First-principles data

ZnSiP (C2/m) by r2SCAN -> electronic density of states at the Fermi level N(EF) 0.009 per eV per atom
Sn3Pd12As (P4/mmm) by r2SCAN -> electronic density of states at the Fermi level N(EF) 0.22 per eV per atom
Sn4Cu4Ho3 (Immm) by r2SCAN -> electronic density of states at the Fermi level N(EF) 0.19 per eV per atom
Ga2CuIrBa (P4/mmm) by r2SCAN -> electronic density of states at the Fermi level N(EF) 0.30 per eV per atom
V3B4 (Immm) by r2SCAN -> electronic density of states at the Fermi level N(EF) 0.38 per eV per atom
Sc3GeSe2 (Immm) by r2SCAN -> electronic density of states at the Fermi level N(EF) 0.31 per eV per atom
Au4Hf3 (I4/mmm) by r2SCAN -> electronic density of states at the Fermi level N(EF) 0.35 per eV per atom
Ag2LaCa3 (Pmc2_1) by r2SCAN -> electronic density of states at the Fermi level N(EF) 1.02 per eV per atom
CaMg2Si2 (I4/mmm) by r2SCAN -> electronic density of states at the Fermi level N(EF) 0.28 per eV per atom
CaCo2AsN (Cmcm) by r2SCAN -> electronic density of states at the Fermi level N(EF) 0.60 per eV per atom
Rb2Zn2SbAs (P-6m2) by r2SCAN+rVV10 -> electronic density of states at the Fermi level N(EF) 0.009 per eV per atom
In5Sc4Sr (P4/mmm) by r2SCAN -> electronic density of states at the Fermi level N(EF) 0.63 per eV per atom